We ran PET-MAD-S 1.6 (machine-learned potential) on Cs₂SrSn₂Se₂S₂ (No. 12) and found that its formation enthalpy is -1.3 eV atom⁻¹.